Calculated properties

a free-standing (011) film of 8 cation layers cut from monoclinic (P21/c) HfO2, with 3 HCl taken up on each face per 37 Å² cell; r2SCAN+rVV10 (remark: not checked against measurements); mean cation q_Bader (cation layer 1 from the surface, two-face average) 2.62 e; mean cation q_Bader (cation layer 2 from the surface, two-face average) 2.66 e; mean cation q_Bader (cation layer 3 from the surface, two-face average) 2.65 e; mean cation q_Bader (cation layer 4 from the surface, two-face average) 2.65 e
a free-standing (-101) film of 3 cation layers cut from monoclinic (P21/c) Hf0.5Zr0.5O2, Hf and Zr in alternate planes, bare; r2SCAN+rVV10 (remark: not checked against measurements; the film left that phase as it relaxed, and what it became depends on the search); mean cation q_Bader (cation layer 1 from the surface, two-face average) 2.60 e; mean cation q_Bader (cation layer 2 from the surface, two-face average) 2.64 e
slab model of the monoclinic ZrO2 (-111) surface (P21/c, free-standing, 5 cation layers), with 1 adsorbed H2O per face in a 44 Å² surface unit cell; r2SCAN+rVV10 (remark: not checked against measurements); mean cation q_Bader (cation layer 1 from the surface, two-face average) 2.66 e; mean cation q_Bader (cation layer 2 from the surface, two-face average) 2.68 e; mean cation q_Bader (cation layer 3 from the surface, two-face average) 2.67 e